First-principles data

Compound  Space group  Case  Method  Result
Co2LaSiP  I4mm, tetragonal  -  r2SCAN  transverse sound velocity vt of the polycrystalline aggregate 3.428 km/s; Debye temperature ΘD from the average sound velocity 449.9 K
LaCoH6  R-3m  Nd substituting for La, 1 in 4  PBEsol  ΔE_sub 0.45 eV